According to HSE12, Ca2PtRhSi2 (space group P-4m2) (1 + 1 superlattice) has a calculated band gap of 0.00 eV.

At the hybrid DFT (HSE06) level, LiNbO3-type MgTiO3 (space group R3c) shows a calculated band gap of 5.14 eV. Measurements on MgTiO3 (R-3) find a band gap of 3.7 eV (298 K).

According to WC, rock-salt lead(II) telluride (space group Fm-3m) has a calculated band gap of 0.71 eV. In experiments on PbTe (Fm-3m), the band gap is 0.32 eV (298 K).

According to TPSS, NbNi2 (space group Immm) has a calculated band gap of 0.00 eV.

According to hybrid DFT (HSE06), HgCu2SbSe4 (space group I-42m) has a calculated band gap of 0.00 eV.

At the N12-SX level, SnTeSe (space group P-3m1) (SL with (m, n) = (4, 4)) shows a calculated band gap of 0.00 eV.

According to HISS, LaYCd6 (space group P4/nmm) (SL with (m, n) = (2, 2)) has a calculated band gap of 0.00 eV.

According to hybrid DFT (HSE06), B1 zinc(II) sulfide has a calculated band gap of 0.72 eV. Experiment gives ZnS (phase not stated) a band gap of 3.7 eV (bulk).

According to DFT (LDA), 2H-CrS2 (space group P63/mmc) has a calculated band gap of 0.53 eV.

According to DFT (r2SCAN), NiAuAg2 (space group R3m) has a calculated band gap of 0.00 eV.

According to HSE12s, Cs3RbK2BiAs (space group P3m1) (SL with (m, n) = (1, 1)) has a calculated band gap of 0.40 eV.

At the r2SCAN+rVV10 level, PdNiSi (space group P4/nmm) shows a calculated band gap of 0.00 eV.